r2SCAN meta-GGA run on Gd₃ZrAs₄ (space group Pm3̄m) finished: bulk modulus = 88 GPa
HSEsol run on InAlP₂ (space group Pmc2₁) finished: formation energy = -0.51 eV per atom
r2SCAN meta-GGA run on CsMnTaS₄ (space group I4̄) finished: formation energy = -1.26 eV per atom
r2SCAN meta-GGA run on P2TeO7 (space group P21) finished: formation energy = -1.90 eV per atom; vs experiment: P2TeO7 (phase not stated): formation enthalpy = -1925.9 kJ/mol, or -1.9961 eV/atom (298 K)
DFT (PBE) run on BaMgZn (space group Pnma) finished: magnetic moment = 0.00 μB per atom
r2SCAN meta-GGA run on KFe(CN2)2 (space group I-42d) finished: formation energy = -0.17 eV per atom
r²SCAN+rVV10 run on BiThN2I (space group Cmcm) finished: volume = 22.6 Å³ per atom
r²SCAN+rVV10 run on K₂SiP₂ (space group Ibam) finished: magnetic moment = 0.00 μB per atom